Fe2 Mn1 Pt1(100) surface (#139), d$_{slab}$ = 3.6 Å / PBEsol+SOC (remark: not the ground state) / N(E) within ~0.2 eV of E$_{F}$: 1.024 states/eV per atom / maximum atom-resolved spin moment: 3.877 μB / max. abs. orbital moment on a single atom: 0.093 μB
Mg1 Pt2 Si2 Sr1(11$\bar{2}$0) surface (#164), d$_{slab}$ = 8.5 Å / r²SCAN (remark: doubtful) / N(E) within ~0.2 eV of E$_{F}$: 0.219 states/eV per atom
Ag1 W1 (#67) / OFR2 / N(E) within ~0.2 eV of E$_{F}$: 0.495 states/eV per atom / average Fermi velocity: 5.581 10⁵ m/s
Ag5 Mg4 Zr1 (#123) / GAM / N(E) within ~0.2 eV of E$_{F}$: 0.502 states/eV per atom
CsRu2As2 (I4/mmm), (101) surface, 11.6 Å film / MGGAC / N(E) within ~0.2 eV of E$_{F}$: 0.705 states/eV per atom
NbW2Mo (F-43m), (110) surface, 9.0 Å film / PBEsol (remark: doubtful) / N(E) within ~0.2 eV of E$_{F}$: 0.681 states/eV per atom
Ge2 Ir1 Pd1(010) surface (#31), d$_{slab}$ = 11.1 Å / HSE06 / N(E) within ~0.2 eV of E$_{F}$: 0.327 states/eV per atom
B2 Fe5(100) surface (#65), d$_{slab}$ = 7.2 Å / r²SCAN / N(E) within ~0.2 eV of E$_{F}$: 0.557 states/eV per atom / degree of spin polarisation around E$_{F}$: -43.23 % / maximum atom-resolved spin moment: 3.198 μB
B6 Nb2 Sc1 (#191) / r²SCAN+D3(BJ) / N(E) within ~0.2 eV of E$_{F}$: 0.207 states/eV per atom
Co1 Nb2 Si2 (#12) / HSE12s / N(E) within ~0.2 eV of E$_{F}$: 0.291 states/eV per atom
Ca1 Pt5 Y4(101) surface (#123), d$_{slab}$ = 10.2 Å / PBEsol / N(E) within ~0.2 eV of E$_{F}$: 0.559 states/eV per atom
Co1 Mn1(100) surface (#51), d$_{slab}$ = 5.8 Å / r²SCAN / N(E) within ~0.2 eV of E$_{F}$: 0.626 states/eV per atom / degree of spin polarisation around E$_{F}$: -48.52 % / maximum atom-resolved spin moment: 3.843 μB
Pt2CuIn4 (R-3m), (11-20) surface, 10.7 Å film / r²SCAN / N(E) within ~0.2 eV of E$_{F}$: 0.440 states/eV per atom
MgIrAgIn (F-43m) / OFR2 / N(E) within ~0.2 eV of E$_{F}$: 0.399 states/eV per atom / average Fermi velocity: 7.933 10⁵ m/s
Cu1 Pd2 Pt1(110) surface (#63), d$_{slab}$ = 10.8 Å / HSE06 (remark: doubtful) / N(E) within ~0.2 eV of E$_{F}$: 0.757 states/eV per atom
As1 Rh1 Sr1(001) surface (#198), d$_{slab}$ = 6.5 Å / LDA / N(E) within ~0.2 eV of E$_{F}$: 0.617 states/eV per atom
Zr4NiCu (P4/mcc), (101) surface, 8.0 Å film / PBEsol / N(E) within ~0.2 eV of E$_{F}$: 1.235 states/eV per atom
YbPdBi (F-43m), (110) surface, 7.0 Å film / r²SCAN (remark: doubtful) / N(E) within ~0.2 eV of E$_{F}$: 4.846 states/eV per atom
La2 S1 Se1 Te4 (#38), 2D sheet, layer count 2 / LDA / N(E) within ~0.2 eV of E$_{F}$: 0.183 states/eV per atom
In2 Pd3 Sb1, thin (110)-oriented layer, ≈12-Å-thick layer, indices in the ordered crystal's lattice basis / PBEsol / N(E) within ~0.2 eV of E$_{F}$: 0.480 states/eV per atom
Au1 Pd2 Si4(10$\bar{1}$1) surface (#166), d$_{slab}$ = 10.0 Å / LDA / N(E) within ~0.2 eV of E$_{F}$: 0.327 states/eV per atom
Fe4 Ru1 Ti5(110) surface (#123), d$_{slab}$ = 8.3 Å / HSE06 / N(E) within ~0.2 eV of E$_{F}$: 0.519 states/eV per atom
Ti2WNi (P4/mmm), (110) surface, 8.8 Å film / HSE06 / N(E) within ~0.2 eV of E$_{F}$: 0.787 states/eV per atom
HfTiMnRh (P4mm) / vdW-DF2 / N(E) within ~0.2 eV of E$_{F}$: 0.278 states/eV per atom / average Fermi velocity: 3.928 10⁵ m/s